A substitutional Ta impurity at the Zr site in NaZr2AsTe2 in R-3m (1-in-8 replacement) was studied in rev-vdW-DF2, where its density of states within about 0.4 eV of the Fermi energy equals 0.316 states/eV per atom. Within hybrid DFT (HSE06), Sc3C2 in P-3m1 is found to have a density of states within about 0.4 eV of the Fermi energy of 0.239 states/eV per atom. Within DFT (LDA), a substitutional Zn impurity at the Nb site (site 1 of 3) in 4Ha-NbSe2 (Zn doping level: 6.25%) (remark: doubtful: the cells may differ in a second way, such as a distortion that only some of them made, so their differences needn't come from the stated change) is found to have a density of states within about 0.4 eV of the Fermi energy of 0.688 states/eV per atom. Within hybrid DFT (HSE06), a substitutional Zn impurity at the Pt site in RuRh2Pt intermetallic in I4/mmm (Zn doping level: 20%) is found to have a density of states within about 0.4 eV of the Fermi energy of 0.744 states/eV per atom.